Computed values

r2SCAN gives interstitial H near the interface of SiO2 on Si(001) (model 2) (7.3 Å into the Si from interface 1, bonded to 2 Si at charge +1, bonded to 1 Si at charge -1) (remark: one site in one model; a metastable level in HSE06; the same calculation in HSE06 missed its lab check) a defect level (+1/0) above E<sub>V</sub> of silicon of 0.64 eV.